Simulation summary

r2SCAN gives orthorhombic La₄RhPt₃ (space group Pmm2) a formation energy from the elements of -1.15 eV atom⁻¹.
r2SCAN gives rhombohedral CaHf(SO₄)₃ (space group R3c) a formation energy from the elements of -2.18 eV atom⁻¹.